Simulation summary

Q: What does r2SCAN+rVV10 give for monoclinic Ge₂H₁₂B₂N₂ (P2₁/c) (under 1 GPa)?
A: The directional harmonic mean hole mass ⟨1/mh*⟩⁻¹ is 1.323 m₀.